DFT results

r2SCAN meta-GGA predicts that silver diffusion along the Σ5 (310)[001] symmetric tilt grain boundary in fcc gold (remark: this method missed its lab check; may depend on the cell's width) has a migration barrier of the pair of substitutional Ag and a vacancy on Au sites (along [1-30]) of 0.62 eV, a migration barrier of the Ag interstitial or interstitialcy (along [001]) of 0.48 eV and a migration barrier of the Ag interstitial or interstitialcy (along [1-30]) of 0.48 eV.